DFT results

- Pb5SnS4Se2 in P1, Cu replacing Pb (site 5 of 5), substituted fraction x = 1/15: PBEsol calculated energy separation between the highest filled and lowest empty states 0.000 eV
- ordered Ge4.5Si12.5P in Cm, intermediate defect pair: AM05 calculated energy separation between the highest filled and lowest empty states 0.000 eV
- Cd2SbTaAs4 in Pmm2, Si replacing As (next to 2 Cd and 2 Sb), substituted fraction x = 1/16: r2SCAN calculated energy separation between the highest filled and lowest empty states 0.000 eV
- titanium oxide TiO2 in Fd-3m, Yb replacing Ti, 25% Yb substitution: HSE06 calculated energy separation between the highest filled and lowest empty states 0.000 eV, net spin magnetization integrated over the cell 2 μB, highest spin magnetic moment among all atomic sites 0.997 μB
- ordered In0.75Ga0.25Se0.75S0.25 in P3m1, Cd replacing In (site 1 of 3), 1 in every 12, with +3% equibiaxial strain parallel to (0001) in the ordered crystal's frame: PBE+D3 calculated energy separation between the highest filled and lowest empty states 0.000 eV
- GaBP2 in P3m1, neutral P antisite on the Ga site, supercell of 36 atoms: HSE06@PBE calculated energy separation between the highest filled and lowest empty states 0.540 eV
- ordered WSe1.5Te0.5 in P3m1, Cl replacing Se (site 2 of 3), 16.7% Cl substitution: LDA calculated energy separation between the highest filled and lowest empty states 0.000 eV
- scandium aluminum nitride ScAl2N3 in P6_3mc, C replacing N (next to 3 Al and 1 Sc), 4.17% C substitution: PBE0 calculated energy separation between the highest filled and lowest empty states 2.558 eV, net spin magnetization integrated over the cell 1 μB, highest spin magnetic moment among all atomic sites 0.352 μB